Calculations on a Ga atom (bonded to 4 O; 3.31 Å from the defect) at an O vacancy holding two H (charge 0; as two H on metals; the missing O was bonded to 4 In; nearest metals In at 2.1 Å, In at 2.2 Å, In at 2.4 Å, In at 2.6 Å and In at 3.8 Å) in amorphous In-Ga-Zn oxide (In:Ga:Zn = 3:1:1) with LAK on r2SCAN geometries (remark: such values missed their lab check; a learned potential made the glass; the structure isn't a minimum in HSE06; the sign means little, as η is near 1) yield a gallium-71 quadrupolar coupling C_Q of 12.9 MHz.
With RPBE, we obtain for Ta at the Σ19 (331)[11̄0] symmetric tilt grain boundary in fcc Cu (solute coverage 0.9 atoms/nm²) (remark: the same calculation in r2SCAN missed its lab check) an impurity segregation energy at its preferred segregation site, relative to its preferred site in bulk copper (negative if bound) of -0.41 eV.